DFT results

When cubic HgZn3Se4 in P-43m (cell parameters taken from HgZn3S4) is calculated with DFT-HSE06, the lowest zone-centre optic mode frequency (negative when imaginary) is 11.37 1/cm.
We ran DFT-PBEsol on monoclinic Zn3CdO2S2 in C2 (under biaxial strain of +3% in the (001) plane, other dimensions fixed) and found that its strain energy is 18.05 meV atom⁻¹ and its half-trace of the in-plane stress tensor (compression negative) is 5.634 GPa.
We ran BLYP on tetragonal BaRh2GaAs in I4mm and found that its electronic density of states near the Fermi level (within about 0.4 eV) is 0.351 states/eV per atom.
When monoclinic Y2H2O2SeS in Pm is calculated with DFT-r2SCAN, the static dielectric constant is 9.8.
When Sr3BaS4 in Pm-3m is calculated with DFT-r2SCAN, the volume is 29.1 Å³ per atom.
When beta-gold monoselenide in C2/m (uniaxially strained by +1.5% along [001], zero transverse strain) is calculated with r2SCAN+D3(BJ), the ⟨dNN⟩ is 2.448 Å, the shortest Se nearest-neighbour distance is 2.431 Å and the maximum distance from Se to its first-shell neighbors is 2.499 Å.
We ran DFT-PBEsol on orthorhombic Nb2RuCu in Cmmm and found that its ν_VRH is 0.370, its polycrystalline longitudinal elastic wave velocity vl is 5.570 km s⁻¹, its vt (polycrystal) is 2.533 km s⁻¹ and its elastic Debye temperature θD is 344.7 K.
When cubic YPd4Ag in F-43m is calculated with WC, the E_form is -0.54 eV per atom.
When tetragonal PdPtNi2GeSi in P4mm (-2.4% strain applied along the [110] axis) is calculated with MACE-MPA-0 (machine-learned potential), the lowest zone-centre optic mode frequency (negative when imaginary) is 78.29 1/cm.
We ran HSE12+SOC on cubic Ba2ZnGe in Fm-3m and found that its volume is 33.5 Å³ per atom.
When ScInF4 in C2/c is calculated with DFT-r2SCAN, the hole eff. mass (directional harmonic avg.) is 0.972 m0.
When orthorhombic Al3NP2 in C222 is calculated with r2SCAN+SOC (remark: doubtful: it includes the strain energy of another functional's geometry), the E_form is -0.81 eV per atom.
We ran DFT (LDA) on hexagonal Y3NiAl5 in P-62m and found that its electronic density of states near the Fermi level (within about 0.2 eV) is 0.347 states/eV per atom.
When orthorhombic ZnAgIn2Al6 in Amm2 is calculated with DFT-PBEsol, the compression modulus is 68 GPa.
We ran DFT-PBEsol on trigonal Li2PbF6 (lithium hexafluoroplumbate(IV)) in P-31m (remark: doubtful) and found that its hole eff. mass (directional harmonic avg.) is 5.689 m0.
When monoclinic CrCuTe4 in P2/m is calculated with PET-OMat-S (machine-learned potential), the lowest zone-centre optic mode frequency (negative when imaginary) is 47.52 1/cm.